First-principles data

r²SCAN ΔSCF on r²SCAN+rVV10 geometries run on pristine monoclinic HfO2(-111), surface Hf atom (bonded to 6 O, and to C of the adsorbate; 0.8 Å below the adsorbate-free surface's top heavy atom) beside intact adsorbed GaMe3, surface coverage 0.76 nm⁻² (remark: its lab check passed, but had no case like this; less sure for a transition metal in a compound) finished: Hf 4f7/2 chemical shift referenced to the substrate's own Hf 4f7/2 line = 0.07 eV, initial-state component of the Hf 4f7/2 binding energy shift with respect to the substrate line = 0.06 eV, final-state term of ΔEB(Hf 4f7/2) relative to the substrate peak = 0.01 eV